Q: What does r2SCAN meta-GGA give for tetragonal Ge2IrSiSr in No. 107?
A: The Sr 4d projected DOS at the Fermi level (states/eV per Sr atom) is 0.21, the Ir 5d projected DOS at the Fermi level (states/eV per Ir atom) is 0.38, the Ge 4s projected DOS at the Fermi level (states/eV per Ge atom) is 0.045, the Ge 4p projected DOS at the Fermi level (states/eV per Ge atom) is 0.21 and the Si 3p projected DOS at the Fermi level (states/eV per Si atom) is 0.38.